r²SCAN+rVV10, with independent particles gives As3Te2 (R-3m) (gap: HSE06) a thickness for an optical density of 3 at 193 nm of 65 nm, a film's refractive index n at 193 nm of 0.84 and a film's extinction coefficient k at 193 nm of 1.75.

Boltzmann equation in PET-MAD, on a structure that the potential relaxed and DFT didn't predicts that ordered CdGeAs1.5P0.5 (C2) (temperature: 300) has a mean lattice thermal conductivity at 300 K by the Boltzmann equation in a learned potential of 7.71 W/(m K), a lattice thermal conductivity in its best direction at 300 K by the Boltzmann equation in a learned potential of 7.96 W/(m K), a lattice thermal conductivity in its worst direction at 300 K by the Boltzmann equation in a learned potential of 7.38 W/(m K), a ratio of the best direction's lattice thermal conductivity to the worst's at 300 K by the Boltzmann equation in a learned potential of 1.08, a mean lattice thermal conductivity with one isotope of each element at 300 K by the Boltzmann equation in a learned potential of 7.83 W/(m K) and a mean width of the phonons, as a share of their frequency, at 300 K by the Boltzmann equation in a learned potential of 1.16 %.